Calculated properties

tetragonal EuCo₄P₃ (P4/mmm) | GGA-PBEsol | DOS near E_F (about ±0.2 eV) 0.597 states/eV per atom | near-E_F spin polarization 23.34 % | Hill-averaged shear modulus G_H 81.94 GPa | polycrystalline Young's modulus (Hill) 203.6 GPa | elastic constant C11 302.8 GPa | elastic constant C12 113.5 GPa
trigonal Cr₂PdTe₆ (P-31m), at 2 GPa | PBEsol+SOC | DOS near E_F (about ±0.2 eV) 0.436 states/eV per atom | largest atomic spin magnetic moment 2.618 μB | magnitude of the largest atomic orbital magnetic moment 0.014 μB
tetragonal CsKGa₂Pb₂ (P4mm) | r2SCAN meta-GGA (remark: doubtful: the k-mesh, or the interpolation on it, may be too coarse) | DOS near E_F (about ±0.2 eV) 0.216 states/eV per atom
Ba2RhAu (R3m) | HSE06 hybrid DFT | DOS near E_F (about ±0.2 eV) 0.509 states/eV per atom
tetragonal MnIr₄CuGa₂ (P4/mmm) | DFT-LDA (remark: not the ground state) | DOS near E_F (about ±0.2 eV) 0.635 states/eV per atom | near-E_F spin polarization 51.24 % | largest atomic spin magnetic moment 2.805 μB
AuPTe (Cm), +2.4% uniaxial strain along [010], other dimensions held | WC (remark: doubtful: the k-mesh, or the interpolation on it, may be too coarse) | DOS near E_F (about ±0.2 eV) 0.308 states/eV per atom
monoclinic Ta₂GaCl₆ (C2/m), -1.5% biaxial strain in the (001) plane, other dimensions held | DFT-LDA | DOS near E_F (about ±0.2 eV) 0.182 states/eV per atom
orthorhombic W (Cccm) | GGA-PBEsol | DOS near E_F (about ±0.2 eV) 0.970 states/eV per atom
monoclinic MoRuCo (P2₁/m) | r2SCAN meta-GGA | DOS near E_F (about ±0.2 eV) 1.030 states/eV per atom
monoclinic TaTiW₄ (C2/m), +0.8% uniaxial strain along [010] | GGA-PBEsol | DOS near E_F (about ±0.2 eV) 0.676 states/eV per atom | strain energy E_s 0.975 meV/atom | uniaxial normal stress (compression negative) 2.510 GPa
tetragonal HfIr₅Sn₄ (P4/mmm) | r2SCAN meta-GGA (remark: doubtful) | DOS near E_F (about ±0.2 eV) 0.568 states/eV per atom
monoclinic Rh₂Pt₅ (C2/m) | MS-PBEl | DOS near E_F (about ±0.2 eV) 1.766 states/eV per atom
rhombohedral CdSc₄Ir₂ (R-3m) | optB86b-vdW | DOS near E_F (about ±0.2 eV) 0.716 states/eV per atom
trigonal Nb₃TiC₂N₂ (P3m1) | r2SCAN meta-GGA | DOS near E_F (about ±0.2 eV) 0.372 states/eV per atom
tetragonal Ti₃Mo₄ (I4/mmm) | DFT-LDA | DOS near E_F (about ±0.2 eV) 1.082 states/eV per atom
tetragonal Li₃PuO₄ (I4/mmm) | TM (remark: doubtful) | DOS near E_F (about ±0.2 eV) 0.339 states/eV per atom | near-E_F spin polarization 100 %
tetragonal Pd₈Al (I4/mmm), at 6 GPa | mBEEF | DOS near E_F (about ±0.2 eV) 0.975 states/eV per atom
trigonal V₂C (P-3m1), on the lattice of Ta2C | AM05 | DOS near E_F (about ±0.2 eV) 1.089 states/eV per atom | mean Fermi speed 1.494 10⁵ m/s
orthorhombic CoNiCu₃ (Imm2), +1.8% shear strain between [001] and [010] | GGA-PBEsol | DOS near E_F (about ±0.2 eV) 0.989 states/eV per atom | near-E_F spin polarization -60.98 % | largest atomic spin magnetic moment 1.561 μB | strain energy E_s 1.203 meV/atom | τ 1.941 GPa
tetragonal La₂Pt₂In (P4/mbm) | r²SCAN+SOC (remark: doubtful) | DOS near E_F (about ±0.2 eV) 0.533 states/eV per atom
tetragonal ZrPt₆Ag (P4/mmm), +2.4% biaxial strain in the (001) plane, other dimensions held | MS-PBEl | DOS near E_F (about ±0.2 eV) 0.904 states/eV per atom | strain energy E_s 27.00 meV/atom | direction-averaged in-plane stress σ_ip (positive for tension) 10.77 GPa
cubic BaFeO₃, -1.2% uniaxial strain along [111] | r2SCAN meta-GGA | DOS near E_F (about ±0.2 eV) 0.132 states/eV per atom | near-E_F spin polarization 66.02 % | largest atomic spin magnetic moment 3.446 μB | strain energy E_s 1.758 meV/atom | uniaxial normal stress (compression negative) -3.549 GPa
tetragonal Mo₂NiCo (P4/mmm), on the lattice of Mo2RhCo | WC | DOS near E_F (about ±0.2 eV) 0.885 states/eV per atom | near-E_F spin polarization 19.26 % | largest atomic spin magnetic moment 0.568 μB
V5CuOs4 (P4/mmm) | GGA-PBEsol | DOS near E_F (about ±0.2 eV) 1.248 states/eV per atom | Hill-averaged shear modulus G_H 100.2 GPa | polycrystalline Young's modulus (Hill) 268.6 GPa | elastic constant C11 388.3 GPa | elastic constant C12 231.7 GPa | elastic constant C13 243.8 GPa